Simulation summary

FePd$_{2}$Au (110) surface [No. 123], film thickness 7.8 Å by BLYP (remark: doubtful: it includes the strain energy of another functional's geometry) -> surface energy γ 0.96 J m-2